DFT results

Q: What does HSE06 give for C on N's site next to Ge on Al's site in wurtzite AlN (space group P63mc) (charge +1, spin 1/2, about Cs symmetry, nucleus: Al with 4 N at 1.88 to 1.93 Å, 4.81 Å from the atom with the most spin) (remark: the isotropic part lacks core polarization)?
A: The isotropic ²⁷Al hyperfine coupling a is 3.13 MHz and the axial ²⁷Al hyperfine coupling b (A∥ = a + 2b) is 1.37 MHz.

Task: estimate the PBEsol on HSE06 geometries result for the $\mathrm{La_{Al}}$-$\mathrm{Zr_{Al}}$ associate in alpha-Al$_{2}$O$_{3}$ (space group R-3c, No. 167) (charge +2, spin 1/2, about C1 symmetry, nucleus: Al with 6 O at 1.78 to 2.03 Å, 1.97 Å from the atom with the most spin) (remark: the isotropic part lacks core polarization).
Answer: isotropic ²⁷Al hyperfine coupling a -11.2 MHz and axial ²⁷Al hyperfine coupling b (A∥ = a + 2b) 0.63 MHz